a-InGaZnO<sub>4</sub> at a low density of 5.53 g/cm³, Ga atom (bonded to 4 O at 1.84 to 1.90 Å), defect-free, quenched sample 3; HSE06 on r2SCAN geometries (remark: such values missed their lab check; a learned potential made the glass); ⁷¹Ga C_Q -16.4 MHz